DFT results

Within LDA, NiAs2 (Pnnm) (on the lattice of CuAs2) is found to have a density of states within about 0.2 eV of the Fermi level of 0.467 states/eV per atom.
Within PBE, YVCo3Si (P6/mmm) is found to have a net magnetic moment of 0.0 μB per atom.
Within LDA, HfTiN2 (P-6m2) (on the lattice of HfZrN2) (remark: doubtful) is found to have a mean Fermi velocity of 3.539 10⁵ m/s.
Within HSE06@PBE, Mg3As2 (Pn-3m) is found to have a calculated band gap of 1.4 eV. When Mg3As2 (cubic, Ia-3) is measured, the band gap is 2.6 eV.
CuAu-ordered InGaP2 (P-4m2) (-0.75% uniaxial strain along [110]) was studied in PBEsol, where its lowest optical phonon at the zone centre (negative if imaginary) equals 78.67 cm⁻¹.
HfB2 (P6/mmm) (on the lattice of AlB2) was studied in PBEsol, where its mean distance to the nearest neighbour equals 1.947 Å and its mean distance from the Hf site to its 12 nearest neighbours equals 2.378 Å.
Within PBEsol, ScGaO3 (C2/m) (remark: doubtful) is found to have a hole mass (harmonic mean over directions) of 1.341 m_e.
Zr3Si3N8 (R3) (on the lattice of Zr3Ge3N8) was studied in PBE, where its calculated smallest direct gap equals 2.016 eV.